formula  space group  method  avg. Im ε_inter for λ from 800 to 2500 nm
Ti2CrPd  P4/mmm  r²SCAN  36